tungsten molybdenum chromium carbide WMoCr$_{2}$C$_{2}$ (Pm) by rMS-RPBEl -> electronic density of states near the Fermi level (within about 0.2 eV) 0.720 states/eV per atom
tantalum molybdenum nitride Ta$_{3}$MoN$_{2}$ (P3m1), -3% (0001) biaxial strain by r²SCAN+SOC -> electronic density of states near the Fermi level (within about 0.2 eV) 0.500 states/eV per atom, strain-induced change in total energy 21.07 meV/atom, mean biaxial stress (tension positive) -9.356 GPa
Rh-Ru-Al compound Rh$_{2}$RuAl$_{4}$ (R3m), (0001) in-plane biaxial strain of +2%, no out-of-plane cell relaxation by MVS (remark: doubtful: the average over energy may be far from the value at the Fermi level itself, and can even change the other way) -> electronic density of states near the Fermi level (within about 0.2 eV) 0.653 states/eV per atom
Sc-Ru-Ir-Al compound Sc$_{3}$RuIr$_{2}$Al$_{3}$ (P$\bar{6}$2m), -3.6% uniaxial strain parallel to [0001] by LAK -> electronic density of states near the Fermi level (within about 0.2 eV) 0.726 states/eV per atom
hafnium tantalum selenide Hf$_{2}$TaSe$_{6}$ (R$\bar{3}$), +1.6% (0001) biaxial strain by vdW-DF -> electronic density of states near the Fermi level (within about 0.2 eV) 0.490 states/eV per atom
Mg-Zr-Co compound MgZrCo$_{2}$ (Fm$\bar{3}$m) by rSCAN -> electronic density of states near the Fermi level (within about 0.2 eV) 0.296 states/eV per atom, Fermi-surface average of v$_{F}$ 3.255 10⁵ m/s
MnPtCoSn (F-43m), at 4 GPa by r²SCAN -> electronic density of states near the Fermi level (within about 0.2 eV) 0.188 states/eV per atom, Fermi-surface average of v$_{F}$ 9.065 10⁵ m/s, electron spin polarization in an energy window around E$_{F}$ 48.94 %, largest on-site spin moment 3.914 Bohr magnetons
Au7Al (I4/mmm) by LDA -> electronic density of states near the Fermi level (within about 0.2 eV) 0.289 states/eV per atom
Nb-W-Co compound NbWCo$_{4}$ (F$\bar{4}$3m) by PBEsol -> electronic density of states near the Fermi level (within about 0.2 eV) 1.690 states/eV per atom, electron spin polarization in an energy window around E$_{F}$ -7.24 %, largest on-site spin moment 0.198 Bohr magnetons
La2PdCuO6 (R-3), +3% biaxial strain in the (0001) plane, other dimensions held by PBEsol -> electronic density of states near the Fermi level (within about 0.2 eV) 0.595 states/eV per atom, strain-induced change in total energy 24.87 meV/atom, mean biaxial stress (tension positive) 10.66 GPa
lanthanum oxide LaO$_{2}$ (Fm$\bar{3}$m) by r²SCAN -> electronic density of states near the Fermi level (within about 0.2 eV) 1.902 states/eV per atom, Fermi-surface average of v$_{F}$ 1.621 10⁵ m/s
silver copper bromide AgCu$_{2}$Br$_{4}$ (P$\bar{4}$2m), pressure: 1 GPa by vdW-DF-cx -> electronic density of states near the Fermi level (within about 0.2 eV) 0.922 states/eV per atom
W-Nb compound WNb$_{6}$ (I4/mmm) by PBEsol -> electronic density of states near the Fermi level (within about 0.2 eV) 1.250 states/eV per atom
strontium tungsten oxide Sr$_{2}$WO$_{4}$ (I4/mmm) by PBEsol -> electronic density of states near the Fermi level (within about 0.2 eV) 0.333 states/eV per atom, Hill shear modulus 71.59 GPa, Young's modulus (Voigt–Reuss–Hill average) 186.4 GPa, elastic stiffness c11 347.4 GPa, elastic stiffness c12 66.70 GPa, elastic stiffness c13 86.84 GPa
titanium selenide Ti$_{5}$Se$_{4}$ (I4/m) by LDA -> electronic density of states near the Fermi level (within about 0.2 eV) 0.722 states/eV per atom
PdNbNO (P4/nmm), using the NbNiNO cell parameters by HSE06 -> electronic density of states near the Fermi level (within about 0.2 eV) 0.160 states/eV per atom